Simulation summary

Q: What does r2SCAN+rVV10 give for Hg2SnF6 [C2/m]?
A: The volumetric mass density is 7.29 g/cc, the energy above the convex hull of competing phases is 45 meV/atom and the atomization energy per atom is 3.25 eV/atom.

Task: estimate the r2SCAN result for Zn2Si2O3(PO4)2 [C2] (remark: without LO-TO splitting).
Answer: highest Γ-point phonon frequency 1197 cm⁻¹

Q: What does r2SCAN give for Ca2MgAl3 [P63/mmc]?
A: The E_f is -0.3 eV/atom.

Task: estimate the r2SCAN result for SrBr2 [Pca21].
Answer: maximum electromechanical coupling coefficient k_t² 8.1 %, largest d33 over all crystal orientations 13.1 pC/N, e33,max 0.50 C/m², largest transverse piezoelectric stress coefficient e31,f of a film clamped in plane 0.17 C/m², maximum longitudinal piezoelectric voltage coefficient 165.2 mV m/N and maximum energy harvesting figure of merit e31,f²/ε 0.4 GPa

Task: estimate the an independent-particle absorption spectrum (r2SCAN, shifted to HSE06's gap) result for Hg3GeF6 [C2/m] (remark: by direct transitions alone, 0.31 eV above the indirect gap).
Answer: absorption onset (α = 1 μm⁻¹) 2.96 eV

Task: estimate the r2SCAN, for the best-conducting or the mean polarisation result for beta-BaZn2As2 [I4/mmm].
Answer: interband onset energy (interband ε₂ = 1, best-conducting or average polarisation) 0.62 eV

Q: What does r2SCAN give for CaNiAs [P-6m2]?
A: The minimum plasma frequency over polarization directions is 2.24 eV, the total solar absorptance of a smooth, flat surface is 49 %, the negative of the ratio of the real to the imaginary part of the permittivity at 633 nm is 0.28, the optical reflectivity at a wavelength of 633 nm is 54 %, the light transmittance τv of a layer of thickness 10 nm under daylight illumination is 51 % and the reflectivity difference ΔR between polarisations at λ = 633 nm is 28 points.

Q: What does r2SCAN, from the optical spectrum give for MgAg6Sn [Fm-3m]?
A: The Drude plasma frequency is 7.06 eV.

Q: What does r2SCAN give for CsSi4(SeH)3Se7 [R3]?
A: The volumetric mass density is 2.99 g/cc, the energy above the convex hull of competing phases is 2 meV/atom and the atomization energy per atom is 3.39 eV/atom.

Task: estimate the r2SCAN result for Be2Si [Fm-3m].
Answer: E_f 0.2 eV/atom

Task: estimate the r2SCAN result for SmBi(PO4)2 [P21].
Answer: cell volume per atom 12 Å³/atom

Task: estimate the r2SCAN result for NaAcTe2 [R-3m] (element: Na).
Answer: r2SCAN ω_min over optical modes at Γ and cell-doubling modes 24 cm⁻¹

Q: What does Boltzmann equation in PET-MAD, on a structure that the potential relaxed and DFT didn't give for Ba2ZnSb2 [Ibam] (temperature: 300)?
A: The wave-like tunneling fraction of κL at 300 K from the Boltzmann transport equation with a machine learning potential is 8 %, the four-phonon scattering rate normalized to the total rate for heat-carrying phonons at 300 K (BTE with MLP force constants) is 8 % and the mean free path above which phonons carry half of the heat at 300 K (Boltzmann transport, machine-learned potential) is 15.3 nm.

Task: estimate the r2SCAN+rVV10 result for InSeBr [R3m].
Answer: computed smallest direct bandgap minus fundamental bandgap of an isolated layer 0.36 eV, depth of the highest occupied state below the vacuum level in an isolated layer 6.62 eV, vacuum level difference across the freestanding monolayer 0.08 eV, computed bandgap difference ΔEg (isolated layer minus bulk crystal) 0.38 eV and areal magnetization of an isolated monolayer 0 μB per nm²

Q: What does linear response in PBEsol give for Ti2Be2Ge [Cmmm]?
A: The electron-phonon coupling constant λ is 0.24.

Task: estimate the r2SCAN result for Sn3O4 [C2/c].
Answer: volumetric mass density 5.63 g/cc and atomization energy per atom 4.60 eV/atom

Task: estimate the r2SCAN+rVV10 result for As2O3Te2Cl8 [P-43m].
Answer: magnetic moment per atom 0.0 μB/atom

Task: estimate the r2SCAN result for BeZrN2 [P3m1].
Answer: volumetric mass density 5.00 g/cc and atomization energy per atom 6.14 eV/atom

Q: What does PBEsol give for BaCo2Al9 [P6/mmm]?
A: The electrical resistivity due to phonon scattering at 300 K along the least resistive direction is 9.46 micro-ohm cm, the ratio of the resistivity along the least conductive direction to that along the most conductive is 2.44, the resistivity due to phonon scattering at 77 K, calculated with Ziman's formula is 2.06 micro-ohm cm, the temperature coefficient of resistivity (TCR) due to electron-phonon scattering at 300 K is 0.38 % per K, the Drude scattering time τ at 300 K is 31.4 fs and the DFT-PBEsol intraband plasma frequency is 3.16 eV.

Task: estimate the HSE06 result for CsCu2InTe3 [Ama2].
Answer: computed bandgap 0.4 eV

Task: estimate the r2SCAN result for C2H [P-3m1].
Answer: absorption length at 30.4 nm (TDDFT) 28.2 nm, absorption length at 58.4 nm (TDDFT) 6.1 nm, R(30.4 nm) from TDDFT 1.96 % and R(58.4 nm) from TDDFT 26.5 %

Task: estimate the r2SCAN result for PrPd2H2 [P6/mmm].
Answer: E_f -0.6 eV/atom

Q: What does r2SCAN+rVV10 give for AsSI [P21/c]?
A: The E_f is -0.2 eV/atom.

Task: estimate the r2SCAN+rVV10 result for WO2I2 [Imm2].
Answer: magnetic moment per atom 0.0 μB/atom